With CHGNet 0.3.0 (machine-learned potential), we obtain for WO3 in Pm-3m (+2% biaxial (110) strain at constant perpendicular cell length) (remark: without LO-TO splitting) a highest zone-center phonon frequency of 475 cm⁻¹.
Calculations on ordered PbS0.5Se0.5 in P4/nmm ((001)-plane biaxial strain: +1.5%) with PET-MAD-S 1.6 (machine-learned potential) yield an energy relative to the unstrained cell of 4.977 meV/atom and a mean in-plane stress, positive in tension of 1.813 GPa.
Calculations on GaAlNP in Pmm2 (ε = +1% along [100], all other strain components zero) with TPSS (remark: doubtful: it includes the strain energy of another functional's geometry) yield an energy relative to the unstrained cell of 2.646 meV/atom.
With revTPSS, we obtain for NiAgIn2 in P2/m a density of states within about 0.4 eV of the Fermi level of 0.377 states/eV per atom.